Computed values

- Ta$_{2}$Nb$_{2}$C$_{3}$ (tantalum niobium carbide) (R3m, no. 160), neutral v$_{\mathrm{C}}$ (next to 6 Ta), 28-atom cell: PBEsol mean outward shift of the defect site's first shell of neighbours 0.006 Å, largest shift of a host atom 0.058 Å
- Sc$_{3}$In$_{4}$GaBAl$_{3}$N$_{12}$ (P3, no. 143): r²SCAN+D3(BJ)-ATM formation energy -0.9 eV per atom
- rock-salt NbC (Fm-3m): PW91 (remark: doubtful: it includes the strain energy of another functional's geometry) formation energy -0.6 eV per atom; vs observed: formation enthalpy = -138.9 kJ/mol (298 K)
- Mo$_{3}$NbS$_{4}$Se$_{4}$ (P3m1, no. 156), Br$_{\mathrm{Se}}$ (site 1 of 4), 1 in 12: PBE+D3(BJ) lattice constant a 3.251 Å, lattice constant c 24.46 Å, mean distance from the doped site to its 3 nearest neighbours 2.599 Å, change in volume per atom -0.443 %